At the r2SCAN level, an O atom (bonded to 2 Ga and 1 Zn; 2.76 Å from the defect) at an O vacancy holding one H (charge +1; as H on metal; the missing O was bonded to 2 In and 1 Ga; nearest metals Ga at 1.8 Å, In at 2.0 Å, In at 2.4 Å, Zn at 3.2 Å and Zn at 3.3 Å) in amorphous InGaZnO4 generated with a cooling rate of 3 K/ps (remark: not checked against measurements; a learned potential made the glass; without the cell's charged background, about 0.2 eV higher per unit of positive charge; with the core hole its sign may differ) shows an initial-state O 1s binding energy relative to the average for oxygen in the defect-free film of 0.32 eV and an initial-state O 1s core-level shift (CLS) from the same atom's binding energy in the pristine structure of 0.21 eV.